formula	symmetry	functional	remark	result
Ca2InS4	P-1	DFT (r2SCAN)	-	theoretical rate of change of the minimum vertical gap with the natural logarithm of volume 0.08 eV; inverse volume compressibility 38.4 GPa
DyWO4Br	P-1	DFT (r2SCAN)	4f levels left out	theoretical rate of change of the minimum vertical gap with the natural logarithm of volume 1.96 eV; inverse volume compressibility 52.5 GPa
Na2(HPO3F)2·5H2O	C2/c	r2SCAN+rVV10	-	theoretical rate of change of the minimum vertical gap with the natural logarithm of volume -2.76 eV; inverse volume compressibility 21.2 GPa
ScSbSe3	R3m	r2SCAN+rVV10	-	theoretical rate of change of the minimum vertical gap with the natural logarithm of volume 3.14 eV; inverse volume compressibility 35.6 GPa
2H-GeSi	-	DFT (r2SCAN)	-	theoretical rate of change of the minimum vertical gap with the natural logarithm of volume -3.14 eV; inverse volume compressibility 84.3 GPa
Sr2RhRuO8	P1	DFT (r2SCAN)	-	theoretical rate of change of the minimum vertical gap with the natural logarithm of volume -1.21 eV; logarithmic derivative of the magnetic moment with respect to volume 0.23; inverse volume compressibility 57.9 GPa
BaGeS3	C2/m	r2SCAN+rVV10	-	theoretical rate of change of the minimum vertical gap with the natural logarithm of volume 3.51 eV; inverse volume compressibility 33.2 GPa
MgV3O4F4	Pm	r2SCAN+U	-	theoretical rate of change of the minimum vertical gap with the natural logarithm of volume 1.04 eV; logarithmic derivative of the magnetic moment with respect to volume 0.13; inverse volume compressibility 74.0 GPa
HfZrO4	P-4m2	DFT (r2SCAN)	-	theoretical rate of change of the minimum vertical gap with the natural logarithm of volume -1.15 eV; inverse volume compressibility 188 GPa
BaTaO2N	P4mm	DFT (r2SCAN)	-	theoretical rate of change of the minimum vertical gap with the natural logarithm of volume 13.0 eV; inverse volume compressibility 104 GPa
BaZrTe3	Pnma	r2SCAN+rVV10	-	theoretical rate of change of the minimum vertical gap with the natural logarithm of volume -2.06 eV; inverse volume compressibility 38.2 GPa
C5H12MnN2O9	P-1	r2SCAN+U+rVV10	-	theoretical rate of change of the minimum vertical gap with the natural logarithm of volume 3.71 eV; logarithmic derivative of the magnetic moment with respect to volume 0.00; inverse volume compressibility 19.5 GPa
alpha-LaSc3(BO3)4	-	DFT (r2SCAN)	-	theoretical rate of change of the minimum vertical gap with the natural logarithm of volume -5.49 eV; inverse volume compressibility 145 GPa
Cd3(SeO3)2(SeO4)	P2_1	DFT (r2SCAN)	-	theoretical rate of change of the minimum vertical gap with the natural logarithm of volume -1.36 eV; inverse volume compressibility 48.2 GPa
Nd2Ta2O7Cl2	C2/m	DFT (r2SCAN)	4f levels left out	theoretical rate of change of the minimum vertical gap with the natural logarithm of volume -2.64 eV; inverse volume compressibility 135 GPa
Cr3Sb(PO4)6	P1	r2SCAN+U	-	theoretical rate of change of the minimum vertical gap with the natural logarithm of volume -0.83 eV; logarithmic derivative of the magnetic moment with respect to volume 0.60; inverse volume compressibility 65.5 GPa
BaNb(PO4)2	C2/m	DFT (r2SCAN)	-	theoretical rate of change of the minimum vertical gap with the natural logarithm of volume 1.04 eV; logarithmic derivative of the magnetic moment with respect to volume 0.13; inverse volume compressibility 55.0 GPa
CuFeRh4Se8	F-43m	DFT (r2SCAN)	-	theoretical rate of change of the minimum vertical gap with the natural logarithm of volume 1.20 eV; logarithmic derivative of the magnetic moment with respect to volume 0.36; inverse volume compressibility 95.5 GPa
MnSnS4	P2/m	r2SCAN+rVV10	-	theoretical rate of change of the minimum vertical gap with the natural logarithm of volume 3.67 eV; logarithmic derivative of the magnetic moment with respect to volume 0.24; inverse volume compressibility 27.2 GPa
AgFe(SeO3)2	Pna21	r2SCAN+U	-	theoretical rate of change of the minimum vertical gap with the natural logarithm of volume 1.73 eV; logarithmic derivative of the magnetic moment with respect to volume -0.01; inverse volume compressibility 52.8 GPa
Sr2SiSe4	P2_1/m	r2SCAN+rVV10	-	theoretical rate of change of the minimum vertical gap with the natural logarithm of volume -0.29 eV; inverse volume compressibility 36.7 GPa
Sr2YF8	P-1	DFT (r2SCAN)	-	theoretical rate of change of the minimum vertical gap with the natural logarithm of volume 4.14 eV; logarithmic derivative of the magnetic moment with respect to volume 0.13; inverse volume compressibility 49.8 GPa
Na2Ni(C5O5)2·6H2O	P-1	r2SCAN+U+rVV10	-	theoretical rate of change of the minimum vertical gap with the natural logarithm of volume 1.33 eV; logarithmic derivative of the magnetic moment with respect to volume 0.00; inverse volume compressibility 21.1 GPa
La5AgTe8	I-4	r2SCAN+rVV10	-	theoretical rate of change of the minimum vertical gap with the natural logarithm of volume 1.32 eV; inverse volume compressibility 52.0 GPa
AgPO2F2	C2/c	DFT (r2SCAN)	-	theoretical rate of change of the minimum vertical gap with the natural logarithm of volume 0.97 eV; inverse volume compressibility 14.1 GPa
ErWO4Cl	C2/m	DFT (r2SCAN)	4f levels left out	theoretical rate of change of the minimum vertical gap with the natural logarithm of volume -0.86 eV; inverse volume compressibility 80.2 GPa
VPS4	C2/m	r2SCAN+rVV10	-	theoretical rate of change of the minimum vertical gap with the natural logarithm of volume 0.01 eV; logarithmic derivative of the magnetic moment with respect to volume 0.22; inverse volume compressibility 24.4 GPa
Bi3GaO6	P2_1/c	DFT (r2SCAN)	-	theoretical rate of change of the minimum vertical gap with the natural logarithm of volume -0.01 eV; inverse volume compressibility 140 GPa
C10H12La2O16	P2_1/c	r2SCAN+rVV10	-	theoretical rate of change of the minimum vertical gap with the natural logarithm of volume 1.02 eV; inverse volume compressibility 40.5 GPa
BiCrO4Cl	C2/m	DFT (r2SCAN)	-	theoretical rate of change of the minimum vertical gap with the natural logarithm of volume 2.70 eV; inverse volume compressibility 48.4 GPa
kermesite (Sb2OS2)	P-1	r2SCAN+rVV10	-	theoretical rate of change of the minimum vertical gap with the natural logarithm of volume 1.17 eV; inverse volume compressibility 23.2 GPa
C18H20Cd2N10O12	P-1	r2SCAN+rVV10	-	theoretical rate of change of the minimum vertical gap with the natural logarithm of volume 0.64 eV; inverse volume compressibility 23.5 GPa